Simulation summary

[MACE-MPA-0 (machine-learned potential)] Bi₂CaO₆Pd (No. 146): atomic volume = 14.6 A^3/atom